Calculated properties

| compound | symmetry | functional | volume [Å³/atom] |
|---|---|---|---|
| ScPtCu | No. 63 | N12 | 16.1 |